{"compound": "the reaction Zr(CH3CH(CH2)CH3)Cp2Cl* → ZrCp2Cl* + CH3CH(CH2)CH3* on Al-terminated D023-ZrAl3(110)", "method": "rev-vdW-DF2", "remark": "the saddle is mainly another motion than the bond's breaking", "d_TS(Zr-C), breaking bond [Å]": 2.75, "ν‡ (magnitude of the imaginary frequency, fixed slab) [cm-1]": 27, "net Bader charge of the adsorbate at the transition state [e]": -0.56, "zero-point energy contribution to the forward activation barrier [eV]": -0.02}